[r2SCAN+rVV10] CdSnAs4 (space group Pnma): crystallographic density Dx = 5.35 g/cc, signed distance to the hull of all other phases (positive above) = 161 meV/atom, E_coh = 2.80 eV atom⁻¹
[r²SCAN] RhIr₃Si₂ (space group P2₁/m): crystallographic density Dx = 15.23 g/cc, E_coh = 6.59 eV atom⁻¹, total density of states (TDOS) at EF = 0.521 per eV per atom
[r2SCAN+rVV10] parkerite-type Ni₃Bi₂S₂: crystallographic density Dx = 8.66 g/cc, signed distance to the hull of all other phases (positive above) = -19 meV/atom, E_coh = 4.05 eV atom⁻¹, total density of states (TDOS) at EF = 0.29 per eV per atom; vs experimental value: Ni3Bi2S2 (parkerite, Pmc21): density = 8.4 g/cm³
[r2SCAN+rVV10] SrPd(CN)₄ (space group I4/m): crystallographic density Dx = 2.49 g/cc, signed distance to the hull of all other phases (positive above) = 349 meV/atom, E_coh = 5.71 eV atom⁻¹